We ran ωB97M-V//ωB97X-D3(BJ) on the gas-phase dissociation Ir(SiH3)(CO)3⁺ → Ir(CO)3 + SiH3⁺ (remark: not checked against measurements) and found that its energy change on dissociation at 0 K is 2.98 eV.
When gas-phase fragmentation of the Co(CO)<sub>2</sub>(NO)(PH<sub>3</sub>)⁻ anion to Co(CO)(NO)(PH<sub>3</sub>)⁻ and neutral CO is calculated with ωB97M-V//ωB97X-D3(BJ) (remark: not checked against measurements; spin-contaminated), the energy change on dissociation at 0 K is 0.99 eV.
We ran ωB97M-V//ωB97X-D3(BJ) on gas-phase H atom loss from YH⁺ to form Y⁺ (remark: not checked against measurements; a ground state's spin is unsure; spin-contaminated) and found that its energy change on dissociation at 0 K is 2.62 eV.
When the gas-phase dissociation NbF4(NHMe)⁻ → NbF3(NHMe)⁻ + F is calculated with ωB97M-V//ωB97X-D3(BJ) (remark: not checked against measurements), the energy change on dissociation at 0 K is 5.98 eV.
We ran ωB97M-V//ωB97X-D3(BJ) on the gas-phase dissociation GaMe(hfac)⁻ → Ga(hfac) + CH3⁻ (hfac: hexafluoroacetylacetonato) (remark: not checked against measurements; a ground state's spin is unsure) and found that its energy change on dissociation at 0 K is 2.88 eV.
We ran ωB97M-V//ωB97X-D3(BJ) on the gas-phase dissociation CF3CH=CHCF3⁺ → CF3CHCCF3⁺ + H (parent molecule: (E)-1,1,1,4,4,4-hexafluoro-2-butene) (remark: not checked against measurements) and found that its energy change on dissociation at 0 K is 3.16 eV.
When the gas-phase release of a singly charged chlorine cation from IrCl(CO)⁺ to form Ir(CO) is calculated with ωB97M-V//ωB97X-D3(BJ) (remark: not checked against measurements), the energy change on dissociation at 0 K is 7.27 eV.
When the gas-phase dissociation Pt(CO)2(CNMe)⁺ → Pt(CO)(CNMe) + CO⁺ (CNMe: methyl isocyanide) is calculated with ωB97M-V//ωB97X-D3(BJ) (remark: not checked against measurements), the energy change on dissociation at 0 K is 7.68 eV.
When the gas-phase dissociation ZrCl3(dmp)⁻ → ZrCl3 + dmp⁻ (dmp: 3-dimethylaminopropyl) is calculated with ωB97M-V//ωB97X-D3(BJ) (remark: not checked against measurements), the energy change on dissociation at 0 K is 4.65 eV.
When the gas-phase release of a singly charged fluorine cation from FeF<sub>2</sub>(CO)⁺ to form FeF(CO) is calculated with ωB97M-V//ωB97X-D3(BJ) (remark: not checked against measurements), the energy change on dissociation at 0 K is 12.46 eV.
We ran ωB97M-V//ωB97X-D3(BJ) on the gas-phase dissociation CH2=CMeCOOMe⁻ → CH3C(CH2)CO2⁻ + CH3 (parent molecule: methyl methacrylate) (remark: not checked against measurements; the ion is at best metastable) and found that its energy change on dissociation at 0 K is 0.21 eV.
When the gas-phase dissociation InMe(OMe)2⁺ → In(OMe)2 + CH3⁺ is calculated with ωB97M-V//ωB97X-D3(BJ) (remark: not checked against measurements), the energy change on dissociation at 0 K is 3.91 eV.
When the MoCl⁺ + S dissociation pathway of isolated MoSCl⁺ is calculated with ωB97M-V//ωB97X-D3(BJ) (remark: not checked against measurements; unsure, as CCSD(T) disagrees), the energy change on dissociation at 0 K is 3.98 eV.
When the gas-phase dissociation NbF5(AsH3)⁺ (in loosely held pieces) → NbF5⁺ + AsH3 is calculated with ωB97M-V//ωB97X-D3(BJ) (remark: not checked against measurements), the energy change on dissociation at 0 K is 4.03 eV.
We ran ωB97M-V//ωB97X-D3(BJ) on the gas-phase dissociation SiH3(CH2Ph)⁺ → SiH2(CH2Ph) + H⁺ (remark: not checked against measurements) and found that its energy change on dissociation at 0 K is 9.08 eV.
We ran ωB97M-V//ωB97X-D3(BJ) on the gas-phase dissociation BHBr2⁺ → BHBr⁺ + Br (remark: not checked against measurements) and found that its energy change on dissociation at 0 K is 1.24 eV.
When the gas-phase dissociation Si(SiCl3)⁺ (rearranged) → Si + SiCl3⁺ is calculated with ωB97M-V//ωB97X-D3(BJ) (remark: not checked against measurements), the energy change on dissociation at 0 K is 3.32 eV.
We ran ωB97M-V//ωB97X-D3(BJ) on the gas-phase release of a singly charged bromine cation from AsOBr<sub>3</sub>⁺ to form AsOBr<sub>2</sub> (remark: not checked against measurements) and found that its energy change on dissociation at 0 K is 3.70 eV.
When the gas-phase fragmentation [NiBr(NH<sub>2</sub>)]⁺ → [NiBr]⁺ + NH<sub>2</sub> is calculated with ωB97M-V//ωB97X-D3(BJ) (remark: not checked against measurements; a ground state's spin is unsure; spin-contaminated), the energy change on dissociation at 0 K is 2.57 eV.
We ran ωB97M-V//ωB97X-D3(BJ) on the gas-phase release of a singly charged fluorine cation from InF<sub>2</sub>(OH)⁺ to form InF(OH) (remark: not checked against measurements) and found that its energy change on dissociation at 0 K is 10.74 eV.
We ran ωB97M-V//ωB97X-D3(BJ) on the breakup of the free negative ion SiFBrI⁻ into SiBrI and F⁻ fragments (remark: not checked against measurements) and found that its energy change on dissociation at 0 K is 4.39 eV.
When the gas-phase release of a singly charged chlorine cation from SCl<sub>3</sub>⁺ to form SCl<sub>2</sub> is calculated with ωB97M-V//ωB97X-D3(BJ) (remark: not checked against measurements), the energy change on dissociation at 0 K is 5.79 eV.
When the gas-phase dissociation CoCl2(OH2)⁺ → CoCl2 + H2O⁺ is calculated with ωB97M-V//ωB97X-D3(BJ) (remark: not checked against measurements), the energy change on dissociation at 0 K is 3.57 eV.
We ran ωB97M-V//ωB97X-D3(BJ) on loss of NCO⁺ from gaseous Al(NCO)<sub>3</sub>⁺ to leave neutral Al(NCO)<sub>2</sub> (remark: not checked against measurements) and found that its energy change on dissociation at 0 K is 6.19 eV.